DFT results

Formula, Space group, Functional, Formation energy [eV/atom]
LaMgSb, No. 139, DFT (PBE), -0.83
Li2CoH5, Cmcm, DFT (PBE), -0.25